Computed values

Compound; Symmetry; Case; Theory; Result
Mo₃TlTe₃; P6₃/m; -; PBEsol; formation energy from the elements -0.25 eV per atom
MnZnS₂; -; (110)-oriented slab, ~7 Å thick ({100} of the parent cubic lattice); PBE+rVV10L; workfunction 4.22 eV